Calculated properties

When LaIrSi in P63/mmc is calculated with r2SCAN, the ε2 at 3 eV excluding the intraband (Drude) term is 13 and the ε2 at 5 eV excluding the intraband (Drude) term is 6.5.

When LaAu2Al4Si in #129 is calculated with r2SCAN, the ε2 at 3 eV excluding the intraband (Drude) term is 20 and the ε2 at 5 eV excluding the intraband (Drude) term is 7.5.

We ran r2SCAN on Sc5Al in P4/mmm and found that its ε2 at 0.5 eV excluding the intraband (Drude) term is 66, its ε2 at 0.75 eV excluding the intraband (Drude) term is 49, its ε2 at 1 eV excluding the intraband (Drude) term is 31, its ε2 at 1.25 eV excluding the intraband (Drude) term is 25, its ε2 at 1.5 eV excluding the intraband (Drude) term is 19 and its ε2 at 2 eV excluding the intraband (Drude) term is 14.

When LaPt2Ga2 in I4/mmm is calculated with r2SCAN, the ε2 at 3 eV excluding the intraband (Drude) term is 13 and the ε2 at 5 eV excluding the intraband (Drude) term is 7.1.